DFT results

amorphous Al2O3 with 7.2 OH/nm², reaction O-H* + Mo(PhEt)2 → O-Mo(PhEt)(PhEt·H)* (Mo(PhEt)2 = bis(ethylbenzene)molybdenum) at a full inhibitor layer of acetylacetone (enol) (bound by Hacac + OH* → C5H7O2* + H2O; 3.6 per nm²), less one molecule per cell,, 1.11 nm² cell, gas at 10 Pa by transition-state theory on r²SCAN+rVV10 (remark: not checked against measurements; a lower path may exist; an unconfirmed saddle; crowded by its periodic images; one patch of a glass that a learned potential made; the slab has a lower form; with estimated vibrations) -> lg(A/s⁻¹) for the forward reaction of the adsorbed reactant, T = 250 °C 12.2, log10[k(250 °C)/s⁻¹] for the adsorbed precursor state reacting -17.4
bare Cu(111), reaction SiMe3(OMe) → SiMe3* + OMe* (SiMe3(OMe) = methoxytrimethylsilane), 0.88 nm² cell, gas at 10 Pa by transition-state theory on r²SCAN+rVV10 (remark: this method missed its lab check on sticking probabilities; with estimated vibrations) -> lg(A/s⁻¹) for the forward reaction of the adsorbed reactant, T = 250 °C 11.6, log10[k(250 °C)/s⁻¹] for the adsorbed precursor state reacting -1.5